r²SCAN with half a core hole gives an O atom (of a hydroxyl; neighbours Ga at 1.88 Å (which has 4 O), In at 2.23 Å (6 O); H at 0.992 Å; 0.99 Å from the defect) at interstitial H (charge +1; as a hydroxyl; nearest metals Ga at 2.5 Å, Ga at 2.5 Å, In at 2.8 Å, In at 2.8 Å and Ga at 3.2 Å) in InGaZnO₄ (amorphous) (remark: such values missed their lab check; a learned potential made the glass; includes a lasting rearrangement of the glass) an O K-edge absorption onset shift relative to the same atom without the defect of 2.16 eV and an O K-edge absorption centroid shift relative to the same atom without the defect of 1.64 eV.
r²SCAN with a full core hole predicts that an O atom (of a hydroxyl; neighbours In at 2.09 Å (which has 7 O), In at 2.19 Å (6 O), In at 2.36 Å (6 O); H at 1.006 Å; 1.01 Å from the defect) at interstitial H (charge +1; as a hydroxyl; nearest metals In at 2.3 Å, In at 2.5 Å, In at 2.8 Å, In at 2.8 Å and In at 2.8 Å) in a-In-Ga-O (cation ratio In:Ga = 2:1) (remark: such values missed their lab check; a learned potential made the glass) has an O K-edge absorption onset shift relative to the same atom without the defect of 2.00 eV and an O K-edge absorption centroid shift relative to the same atom without the defect of 1.39 eV.